Q: What does revPBE0 give for Rb2YSbTe4 in P2/m?
A: The calculated Eg^dir is 2.452 eV.

Q: What does PBEsol give for BaAs3 in C2/m (+0.8% biaxial strain in the (001) plane) (remark: without LO-TO splitting)?
A: The ω_max(Γ) is 240 1/cm.

Task: estimate the r²SCAN result for In5P3AsSb in Cm (+0.75% biaxial strain in the (001) plane).
Answer: unit cell dimension a 14.34 Å, unit-cell edge length b 4.328 Å, c-axis lattice parameter 10.52 Å, theoretical density 5.083 g/cm3, mean nearest-neighbour (NN) spacing 2.602 Å and shortest In–X distance (X in the first shell) 2.566 Å

Q: What does LDA give for L12 Pd3Sn in Pm-3m (-1.5% biaxial strain in the (111) plane) (remark: without LO-TO splitting)?
A: The ω_max(Γ) is 232 1/cm.

Q: What does HSE06 give for Y6PO12 in R-3?
A: The lowest zone-center optical phonon frequency (negative if imaginary) is 91.74 1/cm.

Q: What does PBEsol give for MoWO6 in P4/n (remark: doubtful)?
A: The hole effective mass mh* harmonically averaged over directions is 1.833 m_0.

Task: estimate the PBEsol result for YZnPO in R-3m (+4.5% shear strain between [1-100] and [11-20]).
Answer: strain-induced change in total energy 6.233 meV per atom and shear stress 2.765 GPa

Task: estimate the OFR2 result for AgCu in Pm-3m.
Answer: atomic volume 14.1 Å³ per atom

Task: estimate the r²SCAN result for FrKI2 in R-3m (-1.5% biaxial strain in the (0001) plane) (remark: without LO-TO splitting).
Answer: ω_max(Γ) 108 1/cm

Q: What does r²SCAN give for PdCu3 in Cmcm (on the lattice of PdZn3)?
A: The EPC constant λ is 0.183 and the electron mean free path at room temperature is 20.77 nm.

Task: estimate the r²SCAN result for Ti2V2CN3 in Pm.
Answer: theoretical density 5.699 g/cm3, mean nearest-neighbour (NN) spacing 2.046 Å, unit cell dimension a 5.138 Å, unit-cell edge length b 2.951 Å, c-axis lattice parameter 5.148 Å and β angle of the conventional unit cell 110.0 degrees

Q: What does vdW-DF-cx give for NaLiCdSnTe4 in I-4?
A: The elastic tensor component C33 is 21.30 GPa, the elastic tensor component C44 is 7.59 GPa, the maximum phonon frequency at Γ (simulation cell) is 338.3 1/cm, the isotropic Poisson ratio (VRH) is 0.394, the vL (polycrystal) is 2.592 km s⁻¹ and the vt (polycrystal) is 1.086 km s⁻¹.

Task: estimate the PBEsol result for CsRb3H4Se4 in P1 (-2% uniaxial strain along [100]).
Answer: strain-induced change in total energy 1.129 meV per atom and stress along the uniaxial loading direction (positive for tension) -0.648 GPa

Task: estimate the PBEsol result for ScZrV2As2 in I4mm.
Answer: elastic tensor component C33 288.9 GPa, elastic tensor component C44 83.81 GPa, isotropic Poisson ratio (VRH) 0.266, vL (polycrystal) 6.309 km s⁻¹, vt (polycrystal) 3.565 km s⁻¹ and Debye temperature from elastic wave velocities 467.5 K

Q: What does r²SCAN give for LaSi2TaO8 in I-4?
A: The lowest zone-center optical phonon frequency (negative if imaginary) is 99.87 1/cm.

Task: estimate the r²SCAN+rVV10 result for Sr2MnZnO2Se2 in Cm.
Answer: atomic volume 20.7 Å³ per atom